Calculated properties

[r²SCAN+rVV10] CsBiBeCl₆ [P3, No. 143]: ΔE(VB1–VB2) = 0.00 eV
[r²SCAN+rVV10] Sr₅SnSe₆ [C2/m, No. 12]: ΔE(VB1–VB2) = 0.64 eV
[DFT-r2SCAN] RbCdAsO4 [P21/m]: ΔE(VB1–VB2) = 0.00 eV
[r²SCAN+rVV10] Ag4BrCl2F [Pmn21]: ΔE(VB1–VB2) = 0.00 eV
[r²SCAN+rVV10] K₂CaMgAs₂ [P-4m2, No. 115]: ΔE(VB1–VB2) = 0.00 eV
[r²SCAN+rVV10] BaHfSe₂S [P4/mmm, No. 123]: ΔE(VB1–VB2) = 0.00 eV
[r²SCAN+rVV10] C6H16I2N2Pt [C2/c]: ΔE(VB1–VB2) = 0.00 eV
[DFT-r2SCAN] Ca5V3O12Cl [P63/m]: ΔE(VB1–VB2) = 0.00 eV
[DFT-r2SCAN] Ba₃LaInO₆ [R-3c, No. 167]: ΔE(VB1–VB2) = 0.02 eV
[r²SCAN+rVV10] RbGeBr2F [P21/m]: ΔE(VB1–VB2) = 0.00 eV
[r²SCAN+rVV10] FrLiZnSe₂ [I-4m2, No. 119]: ΔE(VB1–VB2) = 0.00 eV
[DFT-r2SCAN] ordered Rb₁.₅Na₀.₅SeO₃ [P-3m1, No. 164]: ΔE(VB1–VB2) = 0.01 eV
[r²SCAN+rVV10] NaAg2AsCl6 [R3]: ΔE(VB1–VB2) = 0.00 eV
[r²SCAN+rVV10] Rb2Sn3Br8 [C2/m]: ΔE(VB1–VB2) = 0.01 eV
[r²SCAN+rVV10] TeSe₂ [C2, No. 5]: ΔE(VB1–VB2) = 0.02 eV
[r²SCAN+rVV10] Na₂TmSbTe₄ [P2/m, No. 10]: ΔE(VB1–VB2) = 0.85 eV
[r²SCAN+rVV10] C22H16Cl2N6O4 [P-1]: ΔE(VB1–VB2) = 0.81 eV
[r²SCAN+rVV10] C₃₀H₃₀N₈O₆ [P-1, No. 2]: ΔE(VB1–VB2) = 0.00 eV
[r²SCAN+rVV10] C₁₄H₈N₆O₂ [P2₁/c, No. 14]: ΔE(VB1–VB2) = 0.00 eV
[r²SCAN+rVV10] Rb2(OH)Br [P21/m]: ΔE(VB1–VB2) = 0.00 eV
[DFT-r2SCAN] Ti₃Sb₂(PO₄)₆ [R3, No. 146]: ΔE(VB1–VB2) = 0.20 eV
[r²SCAN+rVV10] Ge(SO4)2 [C2/m]: ΔE(VB1–VB2) = 0.00 eV
[r²SCAN+rVV10] Rb₃CuSe₂ [R-3c, No. 167]: ΔE(VB1–VB2) = 0.00 eV
[DFT-r2SCAN] Pr₃Si₂S₈I [C2/c, No. 15]: ΔE(VB1–VB2) = 0.06 eV